First-principles data

At the SCAN level, a neutral vacant Ti site (Va_Ti) (site 2 of 4) in ordered Hf0.125Ti0.875Si (Fmmm) (32-atom cell, from the pure elements) (remark: doubtful: it includes the strain energy of another functional's geometry) shows a defect formation energy of 1.5 eV. At the DFT (r2SCAN) level, L11 CoPt (R-3m) shows an electronic density of states near the Fermi level (within about 0.4 eV) of 0.894 states/eV per atom, a spin polarization ratio near the Fermi energy of -65.45 % and a largest single-site spin moment (m_max) of 2.087 μB. As measured, CoPt (CuAuI type, P4/mmm) has an ordered moment of 1.6 μB (for Co, atomically ordered).